Computed values

Task: estimate the HSE06 hybrid DFT result for Cu3OF5 (space group P1).
Answer: calculated energy gap 1.5 eV

Q: What does r2SCAN+U give for MnV2(PO4)3 (space group C2/c)?
A: The O 2p orbital occupancy per atom is 5.0 and the O 2p-band center vs. EF (occupied states) is -4.82 eV.

Task: estimate the r2SCAN meta-GGA result for LaAg3Ga2 (space group Cmmm).
Answer: average QTAIM charge of La 1.54 e, average QTAIM charge of Ag -0.44 e and average QTAIM charge of Ga -0.11 e

Q: What does r2SCAN+rVV10 give for tetragonal C8H24MnN2Se10Sn4 (space group I-4)?
A: The G-modulus is 7.4 GPa, the elastic modulus is 18.9 GPa, the ν is 0.28, the ρ is 3.29 g cm⁻³, the incompressibility K is 14.5 GPa and the universal anisotropy index A^U is 1.1.